Computed values

According to DFT (PBE), La₂Al₂I (space group #194) has a volumetric mass density of 5.13 g/cm^3, a signed distance to the hull of all other phases (positive above) of -35 meV/atom, an atomisation energy per atom of 4.13 eV atom⁻¹ and a DOS at EF of 0.41 per eV per atom.